First-principles data

Formula  Symmetry  Case  Method  Remark  Surface energy [J/m2]
Sr2Au2Sb  Immm  (010) surface, 9.9 Å film  r2SCAN+SOC  -  0.47
Bi2Ge2O7  C2/m  (110) surface, 17.0 Å film  DFT-PBEsol  -  0.50
barium gallium germanide (BaGa2Ge2)  #139  (100) facet, 13.4-Å-thick slab  HSE12s  doubtful: it includes the strain energy of another functional's geometry  0.50
Ba-Ca-Au compound BaCa2Au2  #36  (010) facet, 14.6-Å-thick slab  PET-MAD-S 1.6 (machine-learned potential)  -  0.56
Hg3STe2(100)  #36  13.4-Å-thick slab  PET-OMat-S+D3(BJ) (machine-learned potential)  -  0.25
MgCd3S3Se(010)  #8  8.3-Å-thick slab  r2SCAN+rVV10  doubtful: it includes the strain energy of another functional's geometry  0.57
titanium silicide (Ti2Si)  #194  (11-20) facet, 8.8-Å-thick slab  r2SCAN+rVV10  -  2.22
Pd-Au-Cu compound Pd2AuCu2  #12  (001) facet, 4.3-Å-thick slab  DFT-HSE06  doubtful: it includes the strain energy of another functional's geometry  1.54
Ru-Co-Cu compound Ru2CoCu  #187  (11-20) facet, 6.5-Å-thick slab  DFT (LDA)  doubtful: it includes the strain energy of another functional's geometry  3.33
Mg2ZrIr3  Cmmm  (010) surface, 13.4 Å film  optB88-vdW  doubtful: it includes the strain energy of another functional's geometry  2.21
Sc-Nb-Zn compound Sc2NbZn  #123  (110) facet, 6.5-Å-thick slab  DFT-HSE06  doubtful: it includes the strain energy of another functional's geometry  1.34
silver cadmium indium selenide (AgCdInSe3)  #8  (010) facet, 10.7-Å-thick slab  PBEsol+D3(BJ)  doubtful: it includes the strain energy of another functional's geometry  0.60